Simulation summary

ωB97X-D3(BJ) predicts that the product adduct in the gas-phase ligand-exchange reaction of TaF5 with GeH4 to give TaHF4 and GeH3F (S = 0) has a d(Ge–F) for the bond formed by the reaction of 1.81 Å and a Ge-F Mayer bond order (bond formed by the reaction) of 0.68.
r2SCAN ΔSCF on HSE06 geometries gives an O atom (bonded to 2 Si at 1.62 Å with an angle of 138°; 3.3 Å from the defect's centre; 0.3 Å into the amorphous HfO2 from the SiO2/HfO2 interface nearest the channel's lower face) at interstitial H (charge +1; 1.2 Å into the amorphous HfO2 from the SiO2/HfO2 interface nearest the channel's lower face) in a stack of HfO2/SiO2/Si(110) (remark: atoms' shifts narrowly missed their lab check; one small model of the interface; includes this model's interface dipole) an O 1s BE shift vs. the mean BE inside defect-free a-SiO2 on the channel's top surface of 0.27 eV.
HSE06 on r2SCAN+rVV10 geometries predicts that layered hexagonal GaN co-doped with 16.7 cat% Mg and 16.7 cat% Ti, held flat (epitaxially strained to the (0001) plane of the wurtzite phase at +2% biaxial strain, single Ga32Mg8Ti8N48 SQS) (remark: not checked against measurements) has an energy of the highest occupied state measured from the wurtzite film's, with the anions as the common reference of 0.47 eV and a lowest unoccupied eigenvalue with the wurtzite film's set to zero (anion alignment) of -0.27 eV.
HSE06 on r2SCAN geometries gives an O atom (bonded to 2 In and 2 Zn; to 1 In and 3 Zn without the defect; 2.50 Å from the defect) at an O vacancy (charge +2; the missing O was bonded to 1 In and 2 Zn; nearest metals In at 2.2 Å, Zn at 2.7 Å, Zn at 2.8 Å, Zn at 2.8 Å and Zn at 3.0 Å) in amorphous multicomponent oxide with In, Ga and Zn cations in a mole ratio of 5:1:6 (remark: such values missed their lab check; a learned potential made the glass; includes a lasting rearrangement of the glass) a ¹⁷O quadrupole coupling C_Q (eQV_zz/h) of -3.05 MHz.
PBEsol on r2SCAN+rVV10 geometries gives a free-standing (001) film of 6 cation layers cut from antipolar orthorhombic (Pbca) Hf0.5Zr0.5O2 (indexed on a 10.0 × 5.2 × 5.1 Å cell, Hf and Zr in alternate planes, with 5 H2O taken up on each face per 53 Å² cell) (remark: the same calculation in r2SCAN+rVV10 missed its lab check; the bare film is only metastable) an energy of adsorption on the initially bare film, per H2O (negative when energetically favoured) of -1.479 eV.
ωB97X-D3(BJ) (ωB97X-V for some structures) gives the gas-phase oxygen transfer Ru(cymene) + N2O → RuO(cymene) + N2 (cymene: p-cymene) an entropy of activation at 298 K with respect to the free reactants (singlet channel, 1 bar standard state) of -178.7 J/(mol K) and a ZPVE term in the enthalpy barrier for the singlet channel with respect to infinitely separated reactants of 4.7 kJ/mol.
rev-vdW-DF2 gives F occupying an interstitial site under the Ni-terminated (100) surface of delta-Ni2Si (cell axes ordered b < a < c, 5.7 atoms/nm² of F (3 per cell), weakest-bound adatom at its most stable site with depth 2.15–4.3 Å, remaining adatoms on the surface) (remark: metastable, as a structure with a displaced host atom lies over 1 eV lower) a maximum displacement d_max of any host atom in response to all F in the supercell of 1.16 Å and a lattice distortion energy of the host per cell, induced by all F atoms together of 2.66 eV.
r²SCAN gives an H atom (of a hydroxyl; nearest O at 0.982 and 1.95 Å; its O has Zn at 2.03 Å (which has 5 O), Zn at 2.19 Å (4 O), In at 2.28 Å (6 O)) at an O vacancy holding two H (charge +2; as one H on metal and a hydroxyl; the missing O was bonded to 2 Ga and 1 Zn; nearest metals Ga at 1.8 Å, Ga at 1.9 Å, Zn at 2.6 Å, Zn at 3.2 Å and Ga at 3.4 Å) in amorphous multicomponent oxide with In, Ga and Zn cations in a mole ratio of 1:3:6 (remark: such values missed their lab check, which had only other elements; a learned potential made the glass) a C_Q(²H) of 0.245 MHz and an electric-field-gradient (EFG) asymmetry η of 0.03.
r2SCAN ΔSCF on r2SCAN+rVV10 geometries predicts that a Ga atom (in C2H6Ga; bonded to 2 C, and to 2 O of the surface) of the adsorbed product of the step GaMe3 → GaMe2* + Me* on bare wurtzite ZnO(10-10) (coverage 0.75 per nm²) (remark: its lab check passed, but had no case like this; its calibration, in a metal, may not carry over; the product may have lower forms) has a Ga 2p3/2 core-level binding energy (CLBE, from the surface's pre-adsorption vacuum level, aligned to one measured peak) of 1122.31 eV.
rev-vdW-DF2 gives the band of the bend of CH bonded to two C and Hf (the 2nd highest in wavenumber of 6 such; one mode per cell) at the reacting site before the step O-H* + (O)2Hf(C5H5)(NMe2)* → (O)3Hf(C5H5)* + HNMe2 (earlier: HfCp(NMe2)3 binds at O-H and loses NMe2 as HNMe2, then the grafted group loses NMe2 as HNMe2 to another O-H) on amorphous SiO2 with 4.1 OH/nm² (1.5 nm² surface cell) (remark: such values missed their lab check in r2SCAN+rVV10; one small patch, and a learned potential made the glass) a harmonic vibrational frequency of 1244 cm⁻¹.
DD-PBE0 on HSE06 geometries gives the complex formed by a substitutional Sc impurity at the Hf site and a substitutional Sn impurity at the Hf site in monoclinic hafnium oxide (space group P2_1/c) (charge 0, spin 1/2, about C1 symmetry, nucleus: O with 2 Hf at 2.02 to 2.10 Å and 1 Sc at 2.05 Å, 2.76 Å from the atom with the most spin) an isotropic part of the ¹⁷O hyperfine tensor of -5.60 MHz, an anisotropic ¹⁷O hyperfine coupling constant b (A∥ = a + 2b) of -5.90 MHz, a quadrupolar coupling constant χ of oxygen-17 of 0.71 MHz and a spin density integrated over the atom's Voronoi cell of 0.033 electrons.
binary-encounter-Bethe (BEB) theory on G0W0 levels//ωB97X-D3(BJ) gives gaseous ZrCl2Br2 (name: dibromodichlorozirconium) (remark: not checked against measurements) a Maxwell-averaged electron ionisation rate coefficient ⟨σv⟩ at T_e = 2 eV of 4e-16 m³/s, a Maxwell-averaged electron ionisation rate coefficient ⟨σv⟩ at T_e = 3 eV of 3.9e-15 m³/s, a Maxwell-averaged electron ionisation rate coefficient ⟨σv⟩ at T_e = 5 eV of 2.8e-14 m³/s and a Maxwell-averaged electron ionisation rate coefficient ⟨σv⟩ at T_e = 10 eV of 1.4e-13 m³/s.
G0W0@ωB97X-D3(BJ)//ωB97X-D3(BJ) predicts that gaseous GeH3(NiPr2) (name: (diisopropylamino)germane) has a binding energy of occupied level 7, counted from the highest, with levels of like energy grouped of 13.2 eV, a binding energy of occupied level 8, counted from the highest, with levels of like energy grouped of 13.7 eV, a binding energy of occupied level 9, counted from the highest, with levels of like energy grouped of 14.1 eV, a binding energy of occupied level 10, counted from the highest, with levels of like energy grouped of 14.7 eV, a binding energy of occupied level 11, counted from the highest, with levels of like energy grouped of 14.9 eV and a binding energy of occupied level 12, counted from the highest, with levels of like energy grouped of 15.5 eV.
r2SCAN with HSE06 band edges predicts that an interstitial Au atom in ferroelectric lithium tantalate (remark: a lower state may be missing; a charge may not be stable; the guest may have taken a host atom's site) has an E_ZPL (electron capture, initial charge +2) of 3.23 eV, a reorganization energy for electron capture by the q = +2 defect of 1.01 eV, an average phonon energy for electron capture in charge state +2 of 59 meV, a classical electron capture barrier ΔE_b (initial charge +2) of 1.23 eV and an emission linewidth at 300 K for electron capture by the +2 charge state of 0.64 eV.
r²SCAN gives the 3C polytype of SiC (F-43m) with thallium substituting for 3.12% of the silicon at a dopant density of 1.5×10²¹ cm⁻³ (periodically repeated neutral impurity with -43m point symmetry, at the pure host's r2SCAN lattice constants) (remark: not checked against measurements) a mean radius R_1 of the first coordination shell of Tl of 2.164 Å, a magnitude of the Tl off-centring from the lattice site of 0.00 Å, a M_tot per dopant of 0.92 Bohr magnetons and a mean nearest-neighbour distance at the substitution site in the pristine host of 1.887 Å.
HSE predicts that interstitial H in amorphous In-Si oxide (In:Si = 14:1) (152-atom sample no. 5, Fermi level at the conduction band minimum, against ½H2) (remark: a learned potential made the glass; the activation energy is too high, to judge by measurements on In-Ga-Zn oxides) has a combined formation (lowest) and long-range migration energy, E_f + E_b, in the +1 charge state of -0.32 eV.
optB88-vdW//rev-vdW-DF2 gives the NiSi(010) surface step CH3CH(CH2)NC(CH3)NCH(CH3)CH3(ad) → CH3CH(CH2)NC(CH2)NCH(CH3)CH3(ad) + H(ad) (Ni/Si-terminated, cell edges b < a < c) (remark: the same calculation in rev-vdW-DF2 missed its lab check) an intrinsic activation energy of the surface step, from the adsorbed reactant of 0.85 eV.
PBEsol ΔSCF on r2SCAN+rVV10 geometries gives a C atom (in C5H7O2, which has no bond to the surface; bonded to 3 H and C; one of 2 alike) of reacted acetylacetone (enol) (split into C5H7O2 (with no bond to the surface) and H (on O)) on hydroxyl-terminated MgO(111) with 13.1 bridging OH groups per square nanometer (adsorption density 1.09 nm⁻²) (remark: other products may be lower) a C 1s core-level binding energy (CLBE, from the surface's pre-adsorption vacuum level, aligned to one measured peak) of 288.63 eV.
r²SCAN gives the complex formed by a substitutional Al impurity and an interstitial F atom in diamond-cubic germanium (space group Fd-3m) (at the measured lattice, charge -2, C3v symmetry, local vibrational mode: the highest of 2, mainly a stretch of Al-F) a KE(defect F)/KE(mode) of 0.56, a KE(defect Al)/KE(mode) of 0.42 and an angle of the mode eigenvector to a ⟨111⟩ axis at the defect's fluorine atom of 0 °.
r2SCAN+rVV10 predicts that a free-standing (001) film of 6 cation layers cut from antipolar orthorhombic (Pbca) ZrO2 (indexed on a 10.1 × 5.3 × 5.1 Å cell, bare, doped with 1 Si for Zr per 53 Å² cell, dopants in the middle layers) (remark: not checked against measurements; the k-mesh can miss a band edge) has an ionization potential (IP) at the face with the higher vacuum level of 6.90 eV, an ionization energy of the surface with the lower vacuum level of 6.65 eV, an EA (higher-vacuum-level surface) of 3.14 eV, a χ (surface with lower E_vac) of 2.88 eV and a calculated band gap E_g (counting any surface states) of 3.77 eV.
rev-vdW-DF2 predicts that dissociation of adsorbed Si3H8 into adsorbed SiH3SiH2 and SiH3 on the Si-terminated (112) surface of tetragonal WSi2 carrying 8.0 Cl atoms per nm² (supercell area of 1.24 nm²) (remark: the layer has a lower arrangement that the search missed; the surface itself rearranges; counts from the reactant's rearranged layer; the top may be too high, as its layer is in a higher form than the reactant's; may include a further rebuilding of the surface) has a Si···Si distance in the TS, breaking bond of 2.70 Å, a magnitude of the TS imaginary frequency with the slab atoms held fixed of 117 cm⁻¹, a Q_ads^TS (Bader, net) of 0.29 e and a ZPE(TS) − ZPE(reactant state) of 0.03 eV.
r2SCAN+rVV10 gives F-adsorbed AlN(10-10) (θ = 8.6 F/nm², initially adsorbate-free surface) (0.93 nm² supercell) (remark: a rebuilt layer, which a real surface needn't reach) a back bonds broken per computational cell of 7.
r2SCAN with a full core hole predicts that an O atom (neighbours Ga at 1.94 Å (which has 5 O), In at 2.08 Å (4 O), In at 2.19 Å (6 O); 3.5 Å from the defect) at an O vacancy (charge 0; the missing O was bonded to 2 In and 2 Ga; nearest metals Ga at 1.7 Å, In at 1.8 Å, In at 2.4 Å, Ga at 2.5 Å and In at 3.3 Å) in amorphous InGaZnO4 of low density (5.53 g/cm³) (1 eV broadening, energy scale calibrated to ZnO's measured peak) (remark: such values missed their lab check; a learned potential made the glass) has an O K-edge absorption onset at a cross section of 0.25 Mb of 531.47 eV, an O K-edge XAS centroid (528–548 eV) of 538.39 eV, an oxygen K-edge absorption peak energy (1st of 3 peaks) of 534.0 eV, an O K-edge absorption peak energy (2nd of 3 peaks) of 539.3 eV and an O K-edge absorption peak energy (3rd of 3 peaks) of 546.2 eV.
rev-vdW-DF2 gives an ordered monolayer of the carboxylic acid C13H23F3O2 (R-COOH → RCOO* + H*, R = 12,12,12-trifluorododecyl, H* on a surface anion) on bare rutile SnO2(110) (4.66 molecules per nm², 2 per cell) (remark: this kind of calculation missed its lab check; sensitive to the slab's thickness; such tilts were far too large; not every molecule is bonded to the surface; protons moved, so the layer isn't quite the equation's product) a mean chain tilt from the substrate normal of 37 °.
RPBE on rescaled PBEsol geometries gives the step running along the [-12-10] direction on the (10-10) facet of cobalt (space group P6_3/mmc) (vicinal surface: (40-41), unreconstructed, step height: one layer, terrace width: 15.8 Å, terrace termination: short d_12, edge termination: 2nd lowest PBEsol energy, min. CN: 6 (Co)) (remark: such dipoles came out smaller than the few measured ones) a step-edge dipole p_step per unit cell along the step (positive if the work function drops) of 0.215 D.
HSE06-D3(BJ)//r2SCAN+rVV10 with a ωB97M-V cluster correction gives the reaction H* + H* → H2(g) (recombinative desorption) at two top atoms that face each other across a trough (Ge-H and Sn-H) on H-passivated Ge(110) (1.36 nm² supercell) (remark: not checked against measurements) a ΔE_rxn (separated products) of 1.83 eV, a reaction energy to the adsorbed products, before desorption of 1.69 eV and an energy of desorption of the gaseous product of 0.14 eV.
r2SCAN on HSE06 geometries gives the complex formed by a substitutional F impurity at the O site and a substitutional Ti impurity at the Ga site in beta-gallium oxide (charge +1, spin 1/2, on the O site with 3 Ga at a mean 1.91 Å and the Ga site with 6 O at a mean 2.00 Å, about C1 symmetry, nucleus: Ti with 5 O at 1.95 to 2.14 Å and 1 F at 2.14 Å, part of the defect and with the most spin) (remark: transition-metal guests' couplings missed their lab check; much of the isotropic part may be the PAW potential's error; the orbital term is left out, and may be large; in a test radical the isotropic part was over 25% off the all-electron value) a ⁴⁷Ti isotropic hyperfine coupling constant of 26.7 MHz.
DD-PBE0 on HSE06 geometries gives Hg on Ge's site in rutile GeO2 (space group P42/mnm) (charge -1, spin 1/2, about D2h symmetry) an integrated spin density summed over all Ge sites of -0.01 electrons, an integrated spin density summed over all Hg sites of 0.31 electrons and an integrated spin density summed over all O sites of 0.69 electrons.
HISS gives a Si dangling bond (backed by three O) with added F near the interface of SiO2 on Si(001) under 1.5% biaxial tension (3.6 Å deep in a-SiO2, measured from interface 2) (remark: one site in one model; shallow levels aren't counted; a lower structure may be missing) a stable charge state throughout the Si band gap of 0.00 e.
r²SCAN predicts that a Zn atom (bonded to 4 O; 3.93 Å from the defect) at an O vacancy with one H 2.4 Å away (charge -1; as H on metal; the missing O was bonded to 1 Ga and 3 Zn; the metals nearest to the vacant site are Zn at 1.6 Å, Ga at 1.8 Å, Zn at 2.0 Å, Zn at 2.5 Å and Zn at 3.5 Å) in amorphous Ga-Zn-O with Ga:Zn = 1:2 (remark: such values missed their lab check; a learned potential made the glass; metals trap two of the electrons, and in HSE06 such forms are almost never as stable as charge +1) has a zinc-67 quadrupolar coupling C_Q of 23.7 MHz and an electric-field-gradient (EFG) asymmetry η of 0.10.
r2SCAN+rVV10 predicts that the reaction SiH4(g) → SiH3* + H* (dissociative adsorption) at the two atoms of one dimer (bare As and bare As) on clean AlAs(001)-c(4×4)β (the dimer sits at the centre of its block, 1.28 nm² lateral cell) (remark: other bonds change too) has a final length of the Si-As bond formed in the reaction of 2.37 Å and a final length of the H-As bond formed in the reaction of 1.57 Å.
r²SCAN gives ruthenium replacing silicon at the Frank partial dislocation bordering an inserted extra plane in silicon (space group Fd-3m) (Burgers vector 1/3⟨111⟩, line along ⟨110⟩, fault plane (111), core structure: 5/7 ring, with every atom fourfold, one defect per 15.4 Å of line) a distance between ruthenium and its closest atom in the bulk, charge 0 of 2.31 Å, a Lowdin charge of Ru, bulk defect in charge state 0 of 0.07 e and a relaxation volume in the bulk, charge state 0 of -2.9 Å³.